Ti substituting for Cu at the coincidence interface of Al-terminated θ-CuAl2(001) with Ti(0001), most stable site, one solute atom per 1.08 nm², matched at 3:15 surface cells, rotated by 15°, Ti strained by 0.1% and -3.6% | DFT-r2SCAN (remark: an idealized interface, with no sites tried inside the Ti; the partner has distorted; the host has moments that may be an artifact; the interface was relaxed in a higher electronic state) | shortest Ti-Al distance from the solute 2.66 Å | shortest Ti-Ti distance from the solute 2.88 Å | shortest Ti-Cu distance from the solute 3.15 Å | Hirshfeld magnetic moment of the Ti solute 0.59 μB | Voronoi volume of the Ti solute 18.0 Å³